Computed values

According to GFN1-xTB (tight binding), HfSi6C7 in R3m (remark: doubtful) has an average electron effective mass of 8.81 m_e. According to LDA, InGa5P6 in P3m1, #156 has a harmonic average of the effective mass of holes over crystal directions of 0.267 m_e. At the PBE level, SnGeSi4N8 in Pm, #6 (uniaxially strained by +2.4% along [100], zero transverse strain) shows a theoretical energy band gap of 2.43 eV. According to r2SCAN+D4, GaAlP2 in R3m, #160 (+2.4% equibiaxial strain in (0001)) has a ΔE vs. the undeformed cell of 14.46 meV per atom and a mean in-plane stress σ∥ (positive = tensile) of 4.605 GPa. At the PET-OMat-S (machine-learned potential) level, Hf2ZrNbO8 in P-4m2, #115 (under 1.5 GPa pressure) shows a V/N of 11.1 Å^3/atom. At the PBEsol level, smithsonite (ZnCO3) shows a theoretical energy band gap of 3.61 eV. At the PBEsol level, Pd3CuSn4 in P-3m1, #164 shows a V/N of 19.3 Å^3/atom. According to PBE+U, Sr4Tm2Fe7O15 in Cmmm, #65 has an E_form of -2.38 eV/atom.